Calculated properties

The reaction In-O + H2O → In-OH + H-O of one molecule with one In-O bond in amorphous InGaZnO4 (at one 2.27 Å bond picked as typical, with the attacked In bonded to 6 O, and the leaving O to 2 Ga, 1 Zn and 1 In at angles of 95°, 96° and 96° to the bond, before the molecule comes) was studied in r2SCAN+rVV10 (remark: a learned potential made the glass), where its atoms-in-molecules (AIM) charge on the In undergoing attack equals 1.95 e and its Bader charge of the leaving oxygen equals -1.31 e.

Substitutional hydrogen on the nitrogen site (H(N)) in wurtzite AlN was studied in HSE06, where its nearest-neighbour H–Al distance, charge state +2 equals 2.03 Å, its displacement of H from the lattice site in charge state +2 equals 0.14 Å, its nearest-neighbour H–Al distance, charge state 0 equals 1.64 Å, its displacement of H from the lattice site in charge state 0 equals 1.76 Å, its nearest-neighbour H–Al distance, charge state -1 equals 1.71 Å and its displacement of H from the lattice site in charge state -1 equals 1.39 Å.

Within r2SCAN+rVV10, a free-standing (101) film of 5 cation layers cut from tetragonal (P42/nmc) ZrO2 (indexed on a 3.6 × 3.6 × 5.2 Å cell, with 1 × (O replaced by 2 F) on each face per 45 Å² cell) (remark: the same calculation in HSE06 missed its lab check; the k-mesh can miss a band edge) is found to have a mean bulk-based ionization potential (IP) of the top and bottom surfaces of 8.37 eV.

Within CCSD(T)//ωB97X-D3(BJ), the OH⁺ + Br + 2e⁻ channel in electron ionization of gaseous HOBr (remark: not checked against measurements) is found to have a thermodynamic energy threshold E_thr at 0 K of 14.99 eV.

Substitutional potassium on the gallium site (K(Ga)) in hexagonal GaN (total magnetization (μB): 1 for q = -1, 0 for q = -2) was studied in HISS (remark: from an extrapolated curve; such barriers missed their lab check, and real ones can be far lower), where its height of the crossing point above the initial-state minimum in the configuration coordinate diagram, hole capture at q = -2 equals 0.71 eV.

solid Ni(C4H11NO)(acac)2 (C4H11NO has SMILES CN(C)CCO) (molecular crystal, space group P-1, 2 formula units per primitive cell) was studied in rev-vdW-DF2 (remark: this method missed its lab check on differences between like compounds; this functional's sublimation energies depend on the pseudopotentials), where its sublimation energy at 0 K without ZPE equals 152.4 kJ/mol, its molar sublimation enthalpy Δ_subH_m(298 K) equals 147.4 kJ/mol, its rigid-molecule static sublimation energy (in-crystal molecular geometry) equals 180.5 kJ/mol and its ΔE_intra (crystal conformation → relaxed gas-phase conformation) equals -28.1 kJ/mol.

The reaction Mo-[C5H13O2Si]* + MoO2Cl2 → Mo-MoOCl2(O[C5H13O2Si])* at a full inhibitor layer of trimethoxy(propyl)silane (bound by Si(nPr)(OMe)3 → SiC5H13O2* + CH2O* + ½ H2; 2.0 per nm²) on bare molybdenum(110) (1.54 nm² periodic slab, gas held at 10 Pa) was studied in transition-state theory on optB88-vdW//r2SCAN+rVV10 (remark: not checked against measurements; from a constrained structure, not a true saddle; the adsorbed precursor is ionized, so this holds only at about one per cell; the product can fall back, so it assumes a further step that takes 1 s; the top may be a constrained point on the way into the layer; with estimated vibrations), where its log10(r_net / s⁻¹) per site at 250 °C, competing reactions neglected equals 3.0, its log10(r_net / s⁻¹) per site at 400 °C, competing reactions neglected equals -0.8 and its log10(r_net / s⁻¹) per site at 550 °C, competing reactions neglected equals -3.2.

gaseous XeF2⁺ (doublet, cation of: xenon difluoride) was studied in ωB97X-D3(BJ), where its vibrational zero-point energy equals 0.081 eV.

The etch step (*Ge)(*Si)(*SiH)SiH + H2O2(g) → (*Ge)(*Si)SiH(OH) + *SiH(OH) (H2O2 breaking the Si-Si dimer bond; Ge in place of one of the site's Si neighbours) on H-terminated Si(100)-(2×1), one H per dimer atom (A = 1.18 nm² per surface cell) was studied in rev-vdW-DF2//r2SCAN+rVV10 (remark: not checked against measurements), where its adsorption energy before reaction (negative if bound) equals -0.21 eV and its E(product) − E(separated reactants) equals -5.00 eV.

the gas-phase dissociative ionization e⁻ + GeH2Me → GeH2⁺ (as loosely held pieces) + CH3 + 2 e⁻ was studied in r2SCAN-D4//ωB97X-D3(BJ) (remark: not checked against measurements), where its thermodynamic energy threshold E_thr at 0 K equals 11.09 eV.

Within r2SCAN on r2SCAN+rVV10 geometries, intact adsorbed SiMe3(NHSiMe3) on p(2×2)-O/Ir(111) (0.25 ML, fcc hollow) (coverage = 0.98/nm2) is found to have a surface work function in the presence of the adsorbate of 4.90 eV.

the Cu surface vacancy at the fcc Cu (111) surface (bigger slab supercell, 150 atomic sites, without reconstruction) was studied in RPBE (remark: the same calculation in r2SCAN missed its lab check on pure metals' adatoms), where its E_m equals 0.63 eV.

Within r2SCAN + transition-state theory with r2SCAN vibrations, Re2Al (I4/mmm) (0.2 at.% excess Al) (remark: this method missed its lab check on diffusion in compounds; a lower path may exist) is found to have an Arrhenius activation energy of the basal-plane mass-transport diffusion coefficient of Al (not the tracer coefficient) at 300 °C of 3.75 eV, a log10 of the mass-transport (not tracer) diffusion coefficient of Al in cm²/s at 100 °C in the basal plane of -54.2, a log10 of the mass-transport (not tracer) diffusion coefficient of Al in cm²/s at 300 °C in the basal plane of -36.6, a log10 of the mass-transport (not tracer) diffusion coefficient of Al in cm²/s at 400 °C in the basal plane of -31.7, a basal-plane Arrhenius prefactor of the net-transport diffusivity of Al, not tracer of 0.0002 cm²/s and a basal-plane activation volume ΔV* of the net-transport diffusion coefficient of Al (not the tracer coefficient) of 0.97 atomic volumes.

Within transition-state theory on r2SCAN+rVV10, the reaction Si-Si + NH3 → Si-NH2 + H-Si of one molecule with one Si-Si bond in hydrogenated amorphous silicon carbide (SiC:H) with 42% H (modelled as Si40C44H60) (at one 2.39 Å bond picked for a low transition state, with the attacked Si bonded to 2 C and 2 Si, and the leaving Si to 1 H, 2 C and 1 Si at angles of 98°, 116° and 116° to the bond) (remark: not checked against measurements; the glass is a bond-switching model; no tunnelling or back reaction) is found to have a log10 of the pre-exponential factor in s⁻¹ at 25 °C, including the zero-point contribution of 12.5, a log₁₀ k (k in s⁻¹, from the reactant complex, 400 °C) of 1.1, a log10 per-bond rate (s⁻¹, equilibrated with 1 bar of gas, 400 °C) of -6.3, a log10 of the pre-exponential factor in s⁻¹ at 400 °C, including the zero-point contribution of 12.0, a log₁₀ k (k in s⁻¹, from the reactant complex, 900 °C) of 5.5 and a log10 per-bond rate (s⁻¹, equilibrated with 1 bar of gas, 900 °C) of -1.4.

An O atom (bonded to 3 In and 1 Zn; 1.88 Å from the defect) at an O vacancy (charge +2; the missing O was bonded to 2 In, 1 Ga and 1 Zn; nearest metals Zn at 1.9 Å, In at 2.3 Å, In at 2.5 Å, Ga at 2.5 Å and Ga at 3.6 Å) in non-crystalline In–Ga–Zn oxide with [In]:[Ga]:[Zn] = 10:1:1 was studied in r2SCAN (remark: such values missed their lab check; a learned potential made the glass), where its NQCC C_Q for ¹⁷O equals -3.15 MHz and its quadrupolar asymmetry equals 0.71.

Within PBE0-D3(BJ)//ωB97X-D3(BJ), the GeH2(NCO) + H channel of gas-phase GeH3(NCO) dissociation (remark: not checked against measurements) is found to have a bond dissociation energy at 0 K of 3.38 eV.

Within PBEsol on rescaled r2SCAN geometries, a free-standing 0.92 nm diameter [2-1-10] nanowire of TaN (P-6m2) (modeled as a periodic Ta9N9 cell of 18 atoms) (remark: functionals differ widely on its moments; another spin state competes) is found to have a largest local magnetic moment on any atom of 0.19 μ_B, a min. on-site moment μ_min (negative if antiparallel to μ_max) of -0.03 μ_B and a Σμ_i over all atoms in the 18-atom cell of 0.28 μ_B.

Within LC-ωPBE-D3(BJ)/SMD//B3LYP-D4, the hydrolysis of the Si–H bond of the silicon cluster model SiH(SiH3)2-H in water (associative pathway in pure water, 4 extra explicit H2O) (remark: this method missed its lab check) is found to have a ΔG‡(25 °C, largest rise from reactants or any earlier minimum) of 121.9 kJ/mol and a per-bond log10 TST rate (rate in s⁻¹) in water alone at T = 25 °C of -8.6.

A surface N atom (bonded to 2 H and Si; accepting an H bond from N, donating an H bond to N; 1.0 Å below the surface's top heavy atom; one of 5 alike) of a-Si3N4 with 4.3 NH2/nm² and 4.3 NH/nm² was studied in r2SCAN+rVV10 (remark: one small patch, and a learned potential made the glass; the surface is metastable, as it has a lower form), where its N–H bond length equals 1.01 Å, its N–Si bond length equals 1.71 Å, its H···acceptor distance of the hydrogen bond accepted from N equals 2.12 Å and its H···N hydrogen-bond length (as donor) equals 2.14 Å.

Mg substituting for Hf in a Ti3AlC(001)/monoclinic HfO2(001)/Ti3AlC(001) stack (2.9 Å from the electrode surface plane at interface 1, coordinated by 6 O, 7.5×10¹³ cm⁻²) was studied in LAK (remark: one site in one model; far spins add noise; not checked against measurements), where its formation energy at the electrode's Fermi level (against hcp Mg and hcp Hf) equals 0.45 eV.

Within r2SCAN+rVV10, the reaction Al* + 3 F* + SiBr4(g) → Al vacancy + AlF2Br(g) + SiFBr3(g) at a top Al atom (originally bonded to 5 F) on non-crystalline AlF3 (A = 1.39 nm² per surface cell) (remark: this method missed its lab check on which materials etch; one site of one small amorphous model) is found to have an overall reaction energy per atom removed of 4.06 eV.

Within scalar-relativistic r2SCAN, an isolated neutral Sc–Tc atom pair (minimum-energy electronic state among those found) is found to have an energy of the second-lowest electron configuration found relative to the lowest at r = 0.25 Å of 0.94 eV, an energy of the second-lowest electron configuration found relative to the lowest at r = 0.3 Å of 0.27 eV, an energy of the second-lowest electron configuration found relative to the lowest at r = 0.4 Å of 0.11 eV, an energy of the second-lowest electron configuration found relative to the lowest at r = 0.45 Å of 0.30 eV, an energy of the second-lowest electron configuration found relative to the lowest at r = 1.5 Å of 0.50 eV and an energy of the second-lowest electron configuration found relative to the lowest at r = 1.6 Å of 0.05 eV.

initially bare Si0.5Ge0.5(100), with buckled dimers (p(2×2)), after adsorbing 6.5 HCl per nm² (1.23 nm² cell) was studied in r2SCAN+rVV10 (remark: a rebuilt layer, which a real surface needn't reach; one random arrangement of the alloy; this method missed its lab check on level shifts), where its highest occupied state of the slab's upper half relative to the vacuum level equals -5.74 eV and its LUMO level of the upper half of the slab relative to vacuum equals -4.12 eV.

Within ωB97M-V//r2SCAN+rVV10, the reaction [I]* + Hf(NMe2)4 → NMe2* + [I]Hf(NMe2)3 (Hf(NMe2)4 = tetrakis(dimethylamido)hafnium) at a full inhibitor layer of iodoethane (bound by EtI → C2H5* + I*; 1.7 per nm²) on OH-terminated amorphous HfO2 (6.7 OH nm⁻²) (slab cell with a surface area of 1.19 nm²) (remark: not checked against measurements; one patch of a glass that a learned potential made; other bonds change too) is found to have a reaction energy from the separated reactants to the separated products of -0.77 eV.